{"formula": "Sr₂TiSnO₆", "sg": "I4/m", "case": "(001) plane strained biaxially by -1.2%", "xc": "MACE-MPA-0 (machine-learned potential)", "ΔE vs. the undeformed cell [meV atom⁻¹]": 3.248, "mean in-plane stress (negative in compression) [GPa]": -3.414}
{"formula": "indium mononitride (InN)", "case": "(0001) plane strained biaxially by +1.2%", "xc": "PBE", "ΔE vs. the undeformed cell [meV atom⁻¹]": 3.168, "mean in-plane stress (negative in compression) [GPa]": 2.726}
{"formula": "RhCo", "sg": "R3̄m", "case": "uniaxial strain ∥ [112̄0]: +2%", "xc": "CHGNet 0.3.0 (machine-learned potential)", "ΔE vs. the undeformed cell [meV atom⁻¹]": 1.933, "uniaxial stress σ (positive in tension) [GPa]": 2.225}
{"formula": "CsCl-type cobalt monoaluminide", "case": "(110) plane strained biaxially by +1%", "xc": "PET-MAD-S 1.6 (machine-learned potential)", "ΔE vs. the undeformed cell [meV atom⁻¹]": 2.625, "mean in-plane stress (negative in compression) [GPa]": 3.711}
{"formula": "Ta₂Nb₄AsP₅", "sg": "Imm2", "case": "(001) plane strained biaxially by -0.75%", "xc": "PBEsol", "ΔE vs. the undeformed cell [meV atom⁻¹]": 2.091, "mean in-plane stress (negative in compression) [GPa]": -2.684}
{"formula": "ZrTiSi₂", "sg": "Pmc2₁", "case": "uniaxial strain ∥ [001]: -0.5%", "xc": "PET-OMAD-S (machine-learned potential)", "ΔE vs. the undeformed cell [meV atom⁻¹]": 0.183, "uniaxial stress σ (positive in tension) [GPa]": -0.771}
{"formula": "Zn₃Ga", "sg": "Immm", "case": "(001) plane strained biaxially by +2%", "xc": "MACE-MPA-0 (machine-learned potential)", "ΔE vs. the undeformed cell [meV atom⁻¹]": 2.160, "mean in-plane stress (negative in compression) [GPa]": 0.941}
{"formula": "HfTi3Si4", "sg": "P21/m", "case": "-1.5% biaxial strain in the (001) plane", "xc": "MACE-MPA-0 (machine-learned potential)", "ΔE vs. the undeformed cell [meV atom⁻¹]": 7.045, "mean in-plane stress (negative in compression) [GPa]": -4.966}